First-principles data

Compound; Symmetry; System; Functional; Remark; Result; measured
SrLi₄Ge₃; No. 123; -; SevenNet-0 (machine-learned potential); "doubtful: it relaxed to a cell whose proportions differ from the given one's by over 8%; without LO-TO splitting"; highest zone-center phonon frequency 382 cm⁻¹; -
Pd3Fe7; C2/m; no spin; r²SCAN+rVV10; doubtful: it includes the strain energy of another functional's geometry; energy relative to the ferromagnetic start 1092 meV per Fe atom; -
Li2CdSiS2Se2; C2; -; HSE06 hybrid DFT; -; "density 3.529 g/cm³; mean distance to the nearest neighbour 2.295 Å; lattice constant a 12.49 Å; lattice constant b 5.616 Å; lattice constant c 5.604 Å; β of the conventional cell 115.7 °"; -
Co₃Pd₂Fe₃; No. 156; using the Co₃Pd₂Ge₃ cell parameters; DFT (PBEsol); -; "density of states within about 0.2 eV of the Fermi level 0.988 states/eV per atom; spin polarisation near the Fermi level -62.24 %; largest spin moment on one atom 2.837 μB; magnetocrystalline anisotropy (positive for an easy axis) -0.209 meV/atom; magnetocrystalline anisotropy per volume (positive for an easy axis) -2.539 MJ/m³; orbital moment of the most magnetic element 0.060 μB"; -
Ni₃CoInBi; No. 187; -; PET-OMat-S (machine-learned potential); -; volume 15 Å³ per atom; -
Ru₃Co₂Si₅; No. 166; -; N12; -; net magnetic moment 0.2 μB per atom; -
MnFe₂PdCo₂; No. 99; -; r²SCAN-L; -; "density of states within about 0.2 eV of the Fermi level 0.689 states/eV per atom; spin polarisation near the Fermi level -59.69 %; largest spin moment on one atom 3.726 μB"; -
MgIn₂SiO₆; No. 148; -; DFT (PBEsol); -; "elastic constant C13 58.68 GPa; elastic constant C33 270.4 GPa; elastic constant C44 79.45 GPa; Poisson's ratio (Hill average) 0.248; longitudinal speed of sound in a polycrystal 6.725 km/s; transverse speed of sound in a polycrystal 3.894 km/s"; -
Na₂SrCdSb₂; No. 115; -; r2SCAN meta-GGA; -; formation energy -0.6 eV per atom; -
YInS₂; No. 166; -; PET-MAD-S 1.6 (machine-learned potential); -; volume 26 Å³ per atom; -
Sc₂InGaO₆; No. 146; -; DFT (PBEsol); -; bulk modulus 185 GPa; -
LiCrS₂; No. 164; -; r²SCAN0; not the ground state; calculated band gap 3.2 eV; -
Co₇Ni₂Cu; No. 156; -; EAM (force field); -; "shear modulus (Hill average) 67.48 GPa; Young's modulus (Hill average) 179.3 GPa; elastic constant C11 269.9 GPa; elastic constant C12 148.5 GPa; elastic constant C13 103.7 GPa; elastic constant C33 316.5 GPa"; -
Ca₂Ge₄Se₃S₃; No. 10; -; SevenNet-l3i5 (machine-learned potential); -; bulk modulus 44 GPa; -
NbMn₃Te₄; No. 215; -; DFT (PBEsol); -; "spin polarisation near the Fermi level -65.23 %; largest spin moment on one atom 3.748 μB"; -
TiMo₄In; No. 216; -; AM05; -; density of states within about 0.2 eV of the Fermi level 0.855 states/eV per atom; -
C₆H₆Al₂F₂O₄; No. 2; -; r²SCAN+D4; without LO-TO splitting; highest zone-center phonon frequency 3653 cm⁻¹; -
NaTaF6; Fm-3m; +3% biaxial strain in the (111) plane; HSE06 hybrid DFT; -; "calculated smallest direct gap 8.579 eV; energy relative to the unstrained cell 1.770 meV/atom; mean in-plane stress, positive in tension 0.650 GPa"; -
molybdenum disilicide (MoSi₂); No. 62; -; PET-OMat-S (machine-learned potential); -; formation energy -0.4 eV per atom; MoSi2 (I4/mmm): formation enthalpy = -31.48 kcal/mol (298 K)
CuSi₂; No. 225; -; OFR2; -; "density of states within about 0.2 eV of the Fermi level 0.363 states/eV per atom; mean Fermi velocity 10.64 10⁵ m/s"; -
AlGaSSe₂; No. 8; Cm ordering, 71% unlike pairs; optB86b-vdW; doubtful: it includes the strain energy of another functional's geometry; energy relative to the Cc order 0.003 meV/atom; -
Ba₂PtNiSb₂; No. 187; -; MACE-MPA-0 (machine-learned potential); -; "shear modulus (Hill average) 21.42 GPa; Young's modulus (Hill average) 56.24 GPa; elastic constant C11 100.1 GPa; elastic constant C12 64.64 GPa; elastic constant C13 23.64 GPa; elastic constant C33 60.78 GPa"; -
In5GaAlN7; R3m; -; PET-MAD-S 1.6 (machine-learned potential); -; "shear modulus (Hill average) 99.61 GPa; Young's modulus (Hill average) 256.7 GPa; elastic constant C11 348.7 GPa; elastic constant C12 158.9 GPa; elastic constant C13 96.96 GPa; elastic constant C33 418.0 GPa"; -
rhombohedral BFO; No. 161; strained +3.6% in shear between [0001] and [11-20]; LC-ωPBE; -; net magnetic moment 0.0 μB per atom; BiFeO3 (perovskite): saturation moment per atom = 0.01 μB (in a saturating field, 5 K, weak ferromagnetism of canted antiferromagnet, epitaxial film, SQUID magnetometry)